First-principles data

[r2SCAN] Ba2CaO6Pt in Fm-3m: lightness in the CIE L*a*b* color space = 33, CIELAB red-green coordinate a* = 22, CIE b* = 3, C* = 23